Simulation summary

PBE0-D3(BJ)//ωB97X-D3(BJ) gives dissociative electron attachment to gas-phase SbHF yielding SbH⁻ + F (remark: not checked against measurements) a thermochemical threshold Eth(0 K) of 2.86 eV. r2SCAN-D4//ωB97X-D3(BJ) gives the gas-phase dissociative ionization e⁻ + Ti(NEt2) → Ti + NEt2⁺ (rearranged) + 2 e⁻ (remark: not checked against measurements; a ground state's spin is unsure) a thermochemical threshold Eth(0 K) of 8.74 eV.